bismuth- and tantalum-doped TiO₂ anatase (1 Bi and 1 Ta in place of titanium in 16 formula units), lowest arrangement found, stress-free, space group P1 by DD-PBE0 on r2SCAN+rVV10 geometries (remark: not checked against measurements) → theoretical band gap Eg 2.35 eV